Simulation summary

Task: estimate the r2SCAN+rVV10 shifted to the HSE06 gap result for C$_{3}$HClS$_{3}$ [P2$_{1}$/c].
Answer: refractive index in the long-wavelength limit 2.12, high-frequency dielectric constant ε$_{∞}$ 4.49, refractive index n (λ = 589 nm) 2.26, optical anisotropy Δn in the long-wavelength limit 0.489, optical anisotropy Δn (589 nm) 0.593 and Abbe number 8.4

Q: What does r2SCAN+rVV10 shifted to the HSE06 gap give for Fr$_{2}$HgCl$_{4}$ [I4/mmm]?
A: The refractive index in the long-wavelength limit is 1.81, the high-frequency dielectric constant ε$_{∞}$ is 3.28, the refractive index n (λ = 589 nm) is 1.86, the optical anisotropy Δn in the long-wavelength limit is 0.001, the optical anisotropy Δn (589 nm) is 0.010 and the Abbe number is 20.

Q: What does r2SCAN+rVV10 shifted to the HSE06 gap give for RbLiTeI$_{6}$ [P312]?
A: The refractive index in the long-wavelength limit is 2.41, the high-frequency dielectric constant ε$_{∞}$ is 5.78, the refractive index n (λ = 589 nm) is 2.86, the optical anisotropy Δn in the long-wavelength limit is 0.089, the optical anisotropy Δn (589 nm) is 0.219 and the absorption threshold for vertical transitions at α = 1 μm⁻¹ is 2.54 eV.

Task: estimate the r2SCAN+rVV10 shifted to the HSE06 gap result for C2H4Ba2F2O6S2 [P21/c].
Answer: refractive index in the long-wavelength limit 1.62, high-frequency dielectric constant ε$_{∞}$ 2.62, refractive index n (λ = 589 nm) 1.63, optical anisotropy Δn in the long-wavelength limit 0.019, optical anisotropy Δn (589 nm) 0.019 and Abbe number 76

Task: estimate the r2SCAN+U+rVV10 shifted to the HSE06 gap result for KCo$_{2}$ScCl$_{8}$ [C2/m].
Answer: refractive index in the long-wavelength limit 1.75, high-frequency dielectric constant ε$_{∞}$ 3.07, refractive index n (λ = 589 nm) 1.79, optical anisotropy Δn in the long-wavelength limit 0.034, optical anisotropy Δn (589 nm) 0.038 and Abbe number 29

Q: What does r2SCAN shifted to the HSE06 gap give for K$_{3}$Mo$_{2}$O$_{7}$Br [P6$_{3}$/mmc]?
A: The refractive index in the long-wavelength limit is 1.84, the high-frequency dielectric constant ε$_{∞}$ is 3.38, the refractive index n (λ = 589 nm) is 1.88, the optical anisotropy Δn in the long-wavelength limit is 0.084, the optical anisotropy Δn (589 nm) is 0.091 and the Abbe number is 29.

Task: estimate the r2SCAN shifted to the HSE06 gap result for Rb$_{3}$AcNp$_{2}$O$_{9}$ [P$\bar{3}$m1].
Answer: refractive index in the long-wavelength limit 2.04, high-frequency dielectric constant ε$_{∞}$ 4.16, refractive index n (λ = 589 nm) 2.11, optical anisotropy Δn in the long-wavelength limit 0.000, optical anisotropy Δn (589 nm) 0.000 and Abbe number 21

Q: What does r2SCAN+rVV10 shifted to the HSE06 gap give for CdS [P6$_{3}$mc]?
A: The refractive index in the long-wavelength limit is 2.29, the high-frequency dielectric constant ε$_{∞}$ is 5.24, the refractive index n (λ = 589 nm) is 2.50, the optical anisotropy Δn in the long-wavelength limit is 0.003, the optical anisotropy Δn (589 nm) is 0.002 and the absorption threshold for vertical transitions at α = 1 μm⁻¹ is 2.21 eV.
In experiments on CdS (hexagonal, P63mc), the electronic permittivity is 5.3 (298 K) and the size of the birefringence is 0.023 (at 589 nm). In experiments on CdS (phase not stated), the refractive index is 2.5 (average over directions).

Q: What does r2SCAN shifted to the HSE06 gap give for CdMnCr$_{4}$Se$_{8}$ [F$\bar{4}$3m]?
A: The refractive index in the long-wavelength limit is 2.97, the high-frequency dielectric constant ε$_{∞}$ is 8.81, the refractive index n (λ = 589 nm) is 3.78, the absorption threshold for vertical transitions at α = 1 μm⁻¹ is 2.00 eV, the calculated blueshift of the absorption onset from the bandgap is 0.84 eV and the absorption threshold for vertical transitions at α = 10 μm⁻¹ is 2.19 eV.

Q: What does r2SCAN+rVV10 shifted to the HSE06 gap give for C$_{10}$H$_{12}$La$_{2}$O$_{16}$ [P2$_{1}$/c]?
A: The refractive index in the long-wavelength limit is 1.65, the high-frequency dielectric constant ε$_{∞}$ is 2.73, the refractive index n (λ = 589 nm) is 1.67, the optical anisotropy Δn in the long-wavelength limit is 0.118, the optical anisotropy Δn (589 nm) is 0.124 and the Abbe number is 55.

Task: estimate the r2SCAN shifted to the HSE06 gap result for BaSmCuS$_{3}$ [Cmcm].
Answer: refractive index in the long-wavelength limit 2.42, high-frequency dielectric constant ε$_{∞}$ 5.87, refractive index n (λ = 589 nm) 2.57, optical anisotropy Δn in the long-wavelength limit 0.089, optical anisotropy Δn (589 nm) 0.101 and absorption threshold for vertical transitions at α = 1 μm⁻¹ 2.64 eV

Q: What does r2SCAN+U shifted to the HSE06 gap give for rhombohedral magnesium nickel manganese oxide MgNiMn3O8 [R-3m]?
A: The refractive index in the long-wavelength limit is 2.29, the high-frequency dielectric constant ε$_{∞}$ is 5.23, the refractive index n (λ = 589 nm) is 2.42, the optical anisotropy Δn in the long-wavelength limit is 0.263, the optical anisotropy Δn (589 nm) is 0.317 and the Abbe number is 12.

Task: estimate the r2SCAN+rVV10 shifted to the HSE06 gap result for CHN5O3 [Cc].
Answer: refractive index in the long-wavelength limit 1.76, high-frequency dielectric constant ε$_{∞}$ 3.10, refractive index n (λ = 589 nm) 1.80, optical anisotropy Δn in the long-wavelength limit 0.291, optical anisotropy Δn (589 nm) 0.323 and Abbe number 25

Task: estimate the r2SCAN+rVV10 shifted to the HSE06 gap result for PH$_{4}$I [P4/nmm].
Answer: refractive index in the long-wavelength limit 2.03, high-frequency dielectric constant ε$_{∞}$ 4.14, refractive index n (λ = 589 nm) 2.11, optical anisotropy Δn in the long-wavelength limit 0.034, optical anisotropy Δn (589 nm) 0.038 and Abbe number 20

Task: estimate the r2SCAN shifted to the HSE06 gap result for Cs$_{4}$PbU$_{3}$O$_{12}$ [Im$\bar{3}$m].
Answer: refractive index in the long-wavelength limit 2.10, high-frequency dielectric constant ε$_{∞}$ 4.43, refractive index n (λ = 589 nm) 2.17, Abbe number 21, absorption threshold for vertical transitions at α = 1 μm⁻¹ 3.90 eV and calculated blueshift of the absorption onset from the bandgap 0.17 eV

Q: What does r2SCAN+rVV10 shifted to the HSE06 gap give for C24H28Ni2 [P-1]?
A: The refractive index in the long-wavelength limit is 1.94, the high-frequency dielectric constant ε$_{∞}$ is 3.76, the refractive index n (λ = 589 nm) is 2.15, the optical anisotropy Δn in the long-wavelength limit is 0.469, the optical anisotropy Δn (589 nm) is 0.864 and the absorption threshold for vertical transitions at α = 1 μm⁻¹ is 2.33 eV.

Q: What does r2SCAN shifted to the HSE06 gap with spin–orbit coupling give for GeSbTe$_{3}$ [R$\bar{3}$]?
A: The refractive index in the long-wavelength limit is 4.63, the high-frequency dielectric constant ε$_{∞}$ is 21.4, the refractive index n (λ = 589 nm) is 4.49, the optical anisotropy Δn in the long-wavelength limit is 0.398, the optical anisotropy Δn (589 nm) is 0.086 and the absorption threshold for vertical transitions at α = 1 μm⁻¹ is 0.38 eV.

Q: What does r2SCAN shifted to the HSE06 gap give for SrAsH [R3m]?
A: The refractive index in the long-wavelength limit is 2.47, the high-frequency dielectric constant ε$_{∞}$ is 6.12, the refractive index n (λ = 589 nm) is 2.81, the optical anisotropy Δn in the long-wavelength limit is 0.062, the optical anisotropy Δn (589 nm) is 0.156 and the absorption threshold for vertical transitions at α = 1 μm⁻¹ is 2.43 eV.

Task: estimate the r2SCAN shifted to the HSE06 gap result for Pb$_{2}$Bi$_{2}$O$_{7}$ [Cm].
Answer: refractive index in the long-wavelength limit 2.47, high-frequency dielectric constant ε$_{∞}$ 6.09, refractive index n (λ = 589 nm) 2.71, optical anisotropy Δn in the long-wavelength limit 0.074, optical anisotropy Δn (589 nm) 0.069 and absorption threshold for vertical transitions at α = 1 μm⁻¹ 2.03 eV

Q: What does r2SCAN+rVV10 shifted to the HSE06 gap give for C$_{9}$H$_{7}$NO$_{4}$Zn [C2/c]?
A: The refractive index in the long-wavelength limit is 1.80, the high-frequency dielectric constant ε$_{∞}$ is 3.24, the refractive index n (λ = 589 nm) is 1.84, the optical anisotropy Δn in the long-wavelength limit is 0.274, the optical anisotropy Δn (589 nm) is 0.310 and the Abbe number is 26.

Task: estimate the r2SCAN shifted to the HSE06 gap result for Cs$_{3}$Mo$_{2}$O$_{8}$H [C2/m].
Answer: refractive index in the long-wavelength limit 1.76, high-frequency dielectric constant ε$_{∞}$ 3.11, refractive index n (λ = 589 nm) 1.79, optical anisotropy Δn in the long-wavelength limit 0.093, optical anisotropy Δn (589 nm) 0.100 and Abbe number 36

Task: estimate the r2SCAN+U shifted to the HSE06 gap result for Mn$_{2}$O(PO$_{4}$) [Pnnm].
Answer: refractive index in the long-wavelength limit 1.95, high-frequency dielectric constant ε$_{∞}$ 3.79, refractive index n (λ = 589 nm) 2.06, optical anisotropy Δn in the long-wavelength limit 0.377, optical anisotropy Δn (589 nm) 0.525 and absorption threshold for vertical transitions at α = 1 μm⁻¹ 1.78 eV

Q: What does r2SCAN shifted to the HSE06 gap give for Sr$_{6}$N$_{3}$H$_{2}$Br [P$\bar{3}$m1]?
A: The refractive index in the long-wavelength limit is 2.16, the high-frequency dielectric constant ε$_{∞}$ is 4.68, the refractive index n (λ = 589 nm) is 2.32, the optical anisotropy Δn in the long-wavelength limit is 0.048, the optical anisotropy Δn (589 nm) is 0.076 and the Abbe number is 8.4.

Q: What does r2SCAN shifted to the HSE06 gap give for Sr$_{5}$Mo$_{2}$N$_{7}$ [P$\bar{1}$]?
A: The refractive index in the long-wavelength limit is 2.37, the high-frequency dielectric constant ε$_{∞}$ is 5.63, the refractive index n (λ = 589 nm) is 2.56, the optical anisotropy Δn in the long-wavelength limit is 0.158, the optical anisotropy Δn (589 nm) is 0.209 and the absorption threshold for vertical transitions at α = 1 μm⁻¹ is 2.29 eV.